Calculations on monoclinic Mg3HfZr5N3 (magnesium hafnium zirconium nitride) [Cm, monoclinic] with PET-OMAD-S (machine-learned potential) (remark: doubtful) yield a ΔE_mix vs. C2/m MgZr2N and C2/m MgHf2N of -0.666 meV atom⁻¹.